{"compound": "Ba3Pt2Sn7", "space_group": "Cmmm", "method": "r²SCAN", "resistivity times mean free path along worst axis [×10⁻¹⁶ Ω m²]": 37.1}
{"compound": "Cs5AtCl4", "space_group": "I4/m", "method": "r2SCAN+rVV10", "energy above hull [meV/atom]": 67, "density [g/cm³]": 3.73, "formation energy with spin-orbit coupling [eV/atom]": -2.107}